Calculated properties

crystal	symmetry	theory	formation energy [eV/atom]
lithium metagermanate (Li2GeO3)	P212121	r2SCAN meta-GGA	-2.03
SrBaO8	C2	DFT-LDA	-1.45